Computed values

Crystal	System	Functional	Remark	¹⁷O quadrupole coupling C_Q (eQV_zz/h) [MHz]
low-density non-crystalline InGaZnO4 (mass density 4.75 g/cm³)	O atom (bonded to 2 Ga and 1 Zn; 3.00 Å from the defect) at an O vacancy holding two H (charge +2; as one H on metal and a hydroxyl; the missing O was bonded to 1 In, 1 Ga and 1 Zn; nearest metals Ga at 1.8 Å, In at 2.1 Å, Zn at 2.6 Å, Ga at 3.1 Å and Zn at 3.8 Å)	HSE06 on r2SCAN geometries	such values missed their lab check; a learned potential made the glass	5.59